compound; symmetry; theory; result
RbNa2MnH6; P21/c; r2SCAN shifted to the HSE06 gap; "refractive index in the long-wavelength limit 1.76; ε_inf 3.10; optical constant n at 589 nm 1.82; long-wavelength Δn 0.025; Δn at 589 nm 0.037; E_onset (direct absorption, α = 1/μm) 2.77 eV"
Au1 K2 S4 Ta1; Fddd, No. 70; r2SCAN+rVV10 shifted to the HSE06 gap; "refractive index in the long-wavelength limit 2.23; ε_inf 4.97; optical constant n at 589 nm 2.36; long-wavelength Δn 0.180; Δn at 589 nm 0.207; constringence 12"
Li6 Na1 O8 Rb1 Si2; C2/m, No. 12; r2SCAN shifted to the HSE06 gap; "refractive index in the long-wavelength limit 1.59; ε_inf 2.54; optical constant n at 589 nm 1.61; long-wavelength Δn 0.012; Δn at 589 nm 0.014; constringence 67"
C28H16Cd2N4O8; P-1, No. 2; r2SCAN+rVV10 shifted to the HSE06 gap; "refractive index in the long-wavelength limit 1.85; ε_inf 3.43; optical constant n at 589 nm 1.92; long-wavelength Δn 0.463; Δn at 589 nm 0.558; constringence 15"